DFT results

BEEF-vdW predicts that Nb1 S7 Te1 W3 (space group No. 156) has a DOS within ~0.4 eV of E_F of 0.231 states/eV per atom. r2SCAN gives C5 Ta2 W1 Zr2 (space group No. 12) a DOS within ~0.4 eV of E_F of 0.264 states/eV per atom. r2SCAN predicts that neutral Fe(Al) (site 3 of 3) in Al3 Fe1 Ir4 (space group No. 123) (32-atom supercell) has a DOS within ~0.4 eV of E_F of 0.528 states/eV per atom, a degree of spin polarisation around E_F of -50.37 %, a net magnetic moment of the simulation cell (spin only) of 22.93 μB and a largest atomic spin magnetic moment of 3.450 μB. PBEsol predicts that neutral Va(Nb) (site 2 of 2) in Nb2 S8 V1 W1 (space group No. 25) (24-atom supercell) (remark: doubtful: the cell, or its vacuum, may be too small for this result) has a DOS within ~0.4 eV of E_F of 0.437 states/eV per atom and a net magnetic moment of the simulation cell (spin only) of 0.000 μB. r2SCAN gives neutral Si(Mg) (7-fold site) in La2 Mg6 Si3 (space group No. 157) (66-atom supercell) a DOS within ~0.4 eV of E_F of 0.228 states/eV per atom. PBEsol predicts that a neutral O interstitial in AuSnSb2 (space group I-42d) (32-atom cell) has a DOS within ~0.4 eV of E_F of 0.406 states/eV per atom. PBEsol predicts that MgAu8Al2 (space group P-1) has a DOS within ~0.4 eV of E_F of 0.243 states/eV per atom. HSE06 predicts that Sc(Mn) in Al1 Mn1 (space group No. 123) (1 of 16 replaced) (remark: doubtful: it relaxed to a cell whose proportions differ from the given one's by over 8%) has a DOS within ~0.4 eV of E_F of 0.384 states/eV per atom, a degree of spin polarisation around E_F of -25.73 %, a net magnetic moment of the simulation cell (spin only) of 57.84 μB and a largest atomic spin magnetic moment of 4.244 μB. vdW-DF3-opt2 predicts that CaAu2Zn5 (space group Immm) has a DOS within ~0.4 eV of E_F of 0.382 states/eV per atom. GAM gives Pd2 Pt1 Sc4 Zn1 (space group No. 166) a DOS within ~0.4 eV of E_F of 0.859 states/eV per atom. PBEsol predicts that Co12 Ir11 Ni1 W8 (space group No. 35) has a DOS within ~0.4 eV of E_F of 0.739 states/eV per atom, a degree of spin polarisation around E_F of -1.31 % and a largest atomic spin magnetic moment of 0.778 μB. r2SCAN gives Al(Zn) in Cu2 O4 Sn1 Zn1 (space group No. 25) (1 of 4 replaced) a DOS within ~0.4 eV of E_F of 0.133 states/eV per atom, a degree of spin polarisation around E_F of -55.52 %, a net magnetic moment of the simulation cell (spin only) of 3.003 μB and a largest atomic spin magnetic moment of 0.628 μB. MS-PBEl predicts that a neutral Si interstitial in YAg2Si2 (space group I4/mmm) (25-atom cell) has a DOS within ~0.4 eV of E_F of 0.232 states/eV per atom. LDA predicts that a neutral Ge vacancy in Cu2GeSTe2 (space group Cm) (30-atom cell) has a DOS within ~0.4 eV of E_F of 0.471 states/eV per atom. r2SCAN+rVV10 gives Cr2 O8 Sr3 (space group No. 166) a DOS within ~0.4 eV of E_F of 0.379 states/eV per atom and a degree of spin polarisation around E_F of 100 %. HSE12s gives Sc(Zr) (site 2 of 2) in Mo1 N2 Zr1 (space group No. 148) (1 of 12 replaced) a DOS within ~0.4 eV of E_F of 0.239 states/eV per atom. HSE06 gives Bi2 Sb3 Te1 Y6 (space group No. 2) a DOS within ~0.4 eV of E_F of 0.184 states/eV per atom. HSE06 predicts that PuPt (space group Cmcm) has a DOS within ~0.4 eV of E_F of 0.503 states/eV per atom, a degree of spin polarisation around E_F of 19.70 % and a largest atomic spin magnetic moment of 4.824 μB. HSE06 predicts that neutral V(Rh) in Mg2 Rh1 Sr1 (space group No. 160) (32-atom supercell) has a DOS within ~0.4 eV of E_F of 0.428 states/eV per atom. WC predicts that B6 Hf1 Sc2 (space group No. 191) has a DOS within ~0.4 eV of E_F of 0.248 states/eV per atom. r2SCAN gives Ge1 Te2 Y3 (space group No. 71) a DOS within ~0.4 eV of E_F of 0.324 states/eV per atom. BEEF-vdW predicts that Sb4 Sc5 Se1 (space group No. 87) has a DOS within ~0.4 eV of E_F of 0.360 states/eV per atom. MS1 gives Ta(Hf) in Ga9 Hf2 Mg1 (space group No. 123) (1 of 8 replaced) a DOS within ~0.4 eV of E_F of 0.377 states/eV per atom. PBEsol predicts that Bi(Sn) in La1 Mg1 Sn1 (space group No. 194) (1 of 12 replaced) has a DOS within ~0.4 eV of E_F of 0.388 states/eV per atom. LDA predicts that a neutral S vacancy (site 5 of 6) in Sn4S6SeTe (space group P3m1) (36-atom cell) has a DOS within ~0.4 eV of E_F of 0.167 states/eV per atom. vdW-DF-cx gives Zr(Ca) in Au1 Ca2 Pt1 (space group No. 225) (1 of 16 replaced) a DOS within ~0.4 eV of E_F of 0.478 states/eV per atom. EV93 gives Ag(Zn) (site 1 of 3) in Ca2 Pd1 Si3 Zn4 (space group No. 115) (1 of 12 replaced) a DOS within ~0.4 eV of E_F of 0.329 states/eV per atom. PBEsol gives a neutral Sb interstitial in Nb4GeC2Sb (space group P-6m2) (32-atom cell) a DOS within ~0.4 eV of E_F of 0.474 states/eV per atom. vdW-DF-C09 gives Au substituting for Pt (site 7 of 7) in Pt7NiSi8 (space group Pm) (1 in 14) a DOS within ~0.4 eV of E_F of 0.282 states/eV per atom. r2SCAN predicts that Hf(Sc) (8-fold site) in Ag1 Pd1 Pt2 Sc4 (space group No. 166) (1 of 16 replaced) has a DOS within ~0.4 eV of E_F of 0.657 states/eV per atom. PBEsol predicts that Zr(Hf) in B4 Hf1 Ta1 (space group No. 191) (1 of 4 replaced) (remark: doubtful) has a DOS within ~0.4 eV of E_F of 0.231 states/eV per atom. TASK gives Au2GaTe3 (space group Cc) a DOS within ~0.4 eV of E_F of 0.361 states/eV per atom.